Simulation summary

gas-phase reaction MoCp2 + HOSiH2OSiH2OH → MoH(OSiH2OSiH2OH)Cp2, second reactant: a molecular model of a pair of neighbouring silanols; surface modeled: silica / ωB97X-D3(BJ) / entropy change from separated reactants to the transition state on the singlet potential energy surface at 298 K and 1 bar: -230.3 J/(mol K) / zero-point vibrational energy contribution to the enthalpy of activation from separated reactants along the singlet path: 2.0 kJ/mol
gas-phase reaction WCl6 + CH3OH → W(CH3O)Cl5 + HCl / ωB97X-D3(BJ) (ωB97X-V for some structures) / entropy change from separated reactants to the transition state on the singlet potential energy surface at 298 K and 1 bar: -149.9 J/(mol K) / zero-point vibrational energy contribution to the enthalpy of activation from separated reactants along the singlet path: -7.7 kJ/mol
gas-phase reaction TiF4 + N2H4 → Ti(NH2NH)F3 + HF / ωB97X-D3(BJ) / entropy change from separated reactants to the transition state on the singlet potential energy surface at 298 K and 1 bar: -158.3 J/(mol K) / zero-point vibrational energy contribution to the enthalpy of activation from separated reactants along the singlet path: -1.6 kJ/mol
gas-phase reaction MoOCl4 + Si(OOH)(OSiH3)3 → MoO(OOSi(OSiH3)3)Cl3 + HCl, second reactant: a molecular model of a hydroperoxide; surface modeled: silica / ωB97X-D3(BJ) / entropy change from separated reactants to the transition state on the singlet potential energy surface at 298 K and 1 bar: -204.8 J/(mol K) / zero-point vibrational energy contribution to the enthalpy of activation from separated reactants along the singlet path: -10.1 kJ/mol
gas-phase reaction of IrCl(CO)3 with HCl giving the oxidative-addition product IrHCl2(CO)3 / ωB97X-D3(BJ) / entropy change from separated reactants to the transition state on the singlet potential energy surface at 298 K and 1 bar: -144.0 J/(mol K) / zero-point vibrational energy contribution to the enthalpy of activation from separated reactants along the singlet path: 1.3 kJ/mol
gas-phase abstraction Ru(C6H6)(chd) + CH3 → Ru(cyclo[CH2CHCHCHCHCH])(C6H6) + CH4, chd: 1,3-cyclohexadiene / ωB97X-D3(BJ) / molar activation entropy from infinitely separated reactants along the doublet reaction path at 1 bar and 298 K: -147.8 J/(mol K) / zero-point energy correction to the activation enthalpy from separated reactants (doublet pathway): -3.1 kJ/mol
the gas-phase reaction Hf(MeCp)2(CH3)2 + Si(NH2)4 → Hf(NHSi(NH2)3)(MeCp)(CH3)2 + MeCpH, second reactant: a molecular model of an amino group; surface modeled: silicon nitride; MeCpH: 1-methylcyclopentadiene / ωB97X-D3(BJ) (remark: another of the model's groups binds in the highest saddle, which may lie too low) / entropy change from separated reactants to the transition state on the singlet potential energy surface at 298 K and 1 bar: -189.0 J/(mol K) / zero-point vibrational energy contribution to the enthalpy of activation from separated reactants along the singlet path: -8.3 kJ/mol
gas-phase reaction Si(OCH3)3(CH2CH2CH3) + Si(OH)(OSiH3)3 → Si(OCH3)2(CH2CH2CH3)(OSi(OSiH3)3) + CH3OH, second reactant: a molecular model of a lone silanol; surface modeled: silica / ωB97X-D3(BJ) / entropy change from separated reactants to the transition state on the singlet potential energy surface at 298 K and 1 bar: -261.7 J/(mol K) / zero-point vibrational energy contribution to the enthalpy of activation from separated reactants along the singlet path: 2.7 kJ/mol
gas-phase reaction CH3C(O)OH + Si(NH2)4 → NH3 + Si(NH2)3(OC(O)(CH3)), second reactant: a molecular model of an amino group; surface modeled: silicon nitride / ωB97X-D3(BJ) / entropy change from separated reactants to the transition state on the singlet potential energy surface at 298 K and 1 bar: -169.0 J/(mol K) / zero-point vibrational energy contribution to the enthalpy of activation from separated reactants along the singlet path: 2.8 kJ/mol
the gas-phase ligand exchange SiHCl3 + Al(C2H5)3 → SiHCl2CH2CH3 + Al(C2H5)2Cl / ωB97X-D3(BJ) / entropy change from separated reactants to the transition state on the singlet potential energy surface at 298 K and 1 bar: -205.0 J/(mol K) / zero-point vibrational energy contribution to the enthalpy of activation from separated reactants along the singlet path: 9.3 kJ/mol
homogeneous gas-phase addition reaction Ir(acac)(1,5-COD) + Si2H6 → Ir(SiH3)2(acac)(1,5-COD), acac: acetylacetonate, cod: 1,5-cyclooctadiene / ωB97X-D3(BJ) / entropy change from separated reactants to the transition state on the singlet potential energy surface at 298 K and 1 bar: -183.1 J/(mol K) / zero-point vibrational energy contribution to the enthalpy of activation from separated reactants along the singlet path: 8.5 kJ/mol
the gas-phase protolysis RhCl3 + HCOOH → Rh(HCOO)Cl2 + HCl / ωB97X-D3(BJ) (remark: a ground state's spin is unsure) / activation entropy ΔS‡ at 298 K and 1 bar (triplet pathway, relative to isolated reactants): -157.3 J/(mol K) / ΔZPE‡ relative to separated reactants (triplet path): -7.8 kJ/mol
gas-phase reaction HfCpCl3 + SiH3OH → Hf(OSiH3)Cl3 + CpH, second reactant: a molecular model of a lone silanol, in its smallest model; surface modeled: silica / ωB97X-D3(BJ) / entropy change from separated reactants to the transition state on the singlet potential energy surface at 298 K and 1 bar: -177.7 J/(mol K) / zero-point vibrational energy contribution to the enthalpy of activation from separated reactants along the singlet path: -10.1 kJ/mol
abstraction MoO2Br2(g) + SiCl3(g) → MoO2Br(g) + SiBrCl3(g) / ωB97X-D3(BJ) / molar activation entropy from infinitely separated reactants along the doublet reaction path at 1 bar and 298 K: -177.1 J/(mol K) / zero-point energy correction to the activation enthalpy from separated reactants (doublet pathway): 2.2 kJ/mol
gas-phase abstraction reaction of H atoms with Nb(CH3)3Cl2 to give Nb(CH3)3Cl and HCl / ωB97X-D3(BJ) / molar activation entropy from infinitely separated reactants along the doublet reaction path at 1 bar and 298 K: -82.2 J/(mol K) / zero-point energy correction to the activation enthalpy from separated reactants (doublet pathway): 2.8 kJ/mol
reaction BBr3(g) + SiH4(g) → BBr2SiH3(g) + HBr(g) / ωB97X-D3(BJ) / entropy change from separated reactants to the transition state on the singlet potential energy surface at 298 K and 1 bar: -129.8 J/(mol K) / zero-point vibrational energy contribution to the enthalpy of activation from separated reactants along the singlet path: -0.9 kJ/mol
gas-phase ligand-exchange reaction MoF6 + SiH2I2 → MoF5I + SiH2FI / ωB97X-D3(BJ) / entropy change from separated reactants to the transition state on the singlet potential energy surface at 298 K and 1 bar: -174.2 J/(mol K) / zero-point vibrational energy contribution to the enthalpy of activation from separated reactants along the singlet path: 5.0 kJ/mol
gas-phase reaction MoOCl4 + Si(OH)2(OSiH3)2 → MoO(OSi(OH)(OSiH3)2)Cl3 + HCl, second reactant: a molecular model of a geminal silanol; surface modeled: silica / ωB97X-D3(BJ) / entropy change from separated reactants to the transition state on the singlet potential energy surface at 298 K and 1 bar: -210.2 J/(mol K) / zero-point vibrational energy contribution to the enthalpy of activation from separated reactants along the singlet path: -7.5 kJ/mol
gas-phase addition pathway from MoO2I2 + Si2H6 to MoO(SiH3O)(SiH3)I2 / ωB97X-D3(BJ) / entropy change from separated reactants to the transition state on the singlet potential energy surface at 298 K and 1 bar: -173.7 J/(mol K) / zero-point vibrational energy contribution to the enthalpy of activation from separated reactants along the singlet path: 8.6 kJ/mol
gas-phase reaction SiCl(CH3)3 + Si(OH)(NH2)3 → Si(CH3)3(OSi(NH2)3) + HCl, second reactant: a molecular model of a silanol on nitride; surface modeled: silicon nitride / ωB97X-D3(BJ) / entropy change from separated reactants to the transition state on the singlet potential energy surface at 298 K and 1 bar: -185.9 J/(mol K) / zero-point vibrational energy contribution to the enthalpy of activation from separated reactants along the singlet path: 5.3 kJ/mol
gas-phase ligand-exchange reaction ZnCl2 + Si2H6 → ZnHCl + SiH3SiH2Cl / ωB97X-D3(BJ) / entropy change from separated reactants to the transition state on the singlet potential energy surface at 298 K and 1 bar: -140.1 J/(mol K) / zero-point vibrational energy contribution to the enthalpy of activation from separated reactants along the singlet path: 3.3 kJ/mol
gas-phase reaction MoCl5 + Si(OH)(NH2)3 → Mo(OSi(NH2)3)Cl4 + HCl, second reactant: a molecular model of a silanol on nitride; surface modeled: silicon nitride / ωB97X-D3(BJ) / molar activation entropy from infinitely separated reactants along the doublet reaction path at 1 bar and 298 K: -185.8 J/(mol K) / zero-point energy correction to the activation enthalpy from separated reactants (doublet pathway): -11.8 kJ/mol
gas-phase reaction MoH2Cp2 + Si(OH)4 → MoH2(OSi(OH)3)Cp + CpH, second reactant: a molecular model of a silanol, in a model with no Si-H; surface modeled: silica / ωB97X-D3(BJ) / entropy change from separated reactants to the transition state on the singlet potential energy surface at 298 K and 1 bar: -181.6 J/(mol K) / zero-point vibrational energy contribution to the enthalpy of activation from separated reactants along the singlet path: -6.7 kJ/mol
abstraction MoF5(g) + CH3(g) → MoF4(g) + CH3F(g) / ωB97X-D3(BJ) / activation entropy ΔS‡ at 298 K and 1 bar (triplet pathway, relative to isolated reactants): -125.2 J/(mol K) / ΔZPE‡ relative to separated reactants (triplet path): 9.4 kJ/mol
gas-phase reaction HfCp2Cl2 + SiH3OSiOSiH3 → Hf(SiCl(OSiH3)2)Cp2Cl, second reactant: a molecular model of a twofold Si, which is a silylene; surface modeled: silica / ωB97X-D3(BJ) / entropy change from separated reactants to the transition state on the singlet potential energy surface at 298 K and 1 bar: -195.8 J/(mol K) / zero-point vibrational energy contribution to the enthalpy of activation from separated reactants along the singlet path: 3.3 kJ/mol
gas-phase abstraction Ru(CH2CHCHCH2)(PhEt) + CH3 → Ru(cyclo[C(CH2CH2)CHCHCHCHCH])(CH2CHCHCH2) + CH4, PhEt: ethylbenzene / ωB97X-D3(BJ) / molar activation entropy from infinitely separated reactants along the doublet reaction path at 1 bar and 298 K: -149.4 J/(mol K) / zero-point energy correction to the activation enthalpy from separated reactants (doublet pathway): -1.7 kJ/mol